compound	system	functional	remark	ΔE_ads relative to the clean surface (positive = weaker adsorption) [eV]
atomic H on H-precovered (10.3 nm⁻²) Al/Sc-terminated Al3Sc(111)	periodic surface cell of 2.03 square nanometres	rev-vdW-DF2	this method missed its lab check on clean surfaces; the clean surface's cell may differ in width	0.36